First-principles data

With r2SCAN, we obtain for Ba2MoO6Ta (No. 225) a density of 7.80 g/cm³ and a cohesive energy of 6.46 eV/atom. Calculations on the (100) surface of CdBe3S4 (P21) with r²SCAN+rVV10 yield a surface energy of 0.7 J/m². With r²SCAN+rVV10, we obtain for a boron nitride(11-20) slab (No. 156) a surface energy of 3.1 J/m². With HSE06, we obtain for ordered GaTe0.25S0.75 (No. 194) a volume of 27 Å³ per atom. With r²SCAN+rVV10, we obtain for LiSn2O3(OH)3 (Cm) a shear modulus of 33 GPa and a Young's modulus of 89 GPa. With r2SCAN, we obtain for MgN4Ta2Zr (No. 164) an energy of formation of -1.5 eV per atom. With r2SCAN, we obtain for a LaO4RbSi(101) slab (No. 62) a surface energy of 0.7 J/m². Calculations on magnesium replacing lithium in lithium antimonate (No. 52) with a hydrogen-like model (on r²SCAN's band mass) (remark: a hydrogen-like estimate) yield a dopant donor level below the conduction-band bottom, by HSE06 of 0.04 eV and a defect's deepest level by HSE06, from the nearer band edge of 0.04 eV.